DFT results

When Mg2Si2As3P (C2, no. 5) is calculated with HSE06, the magnetization M is 0.00 μB/atom.